Q: What does PBEsol give for orthorhombic nickel monosilicide (NiSi) (Pmmn)?
A: The D(E) averaged from about 0.2 eV below to about 0.2 eV above E_F is 0.277 states/eV per atom, the mean carrier speed at the Fermi energy is 5.831 10⁵ m/s, the G_H is 78.31 GPa, the isotropic Young's modulus in the Voigt–Reuss–Hill (VRH) scheme is 206.5 GPa, the Poisson's ratio (Hill) is 0.319 and the v_L (polycrystal) is 6.790 km s⁻¹.
In the lab, NiSi (Pnma) shows a Young's modulus of 132 GPa (average for polycrystalline thin film).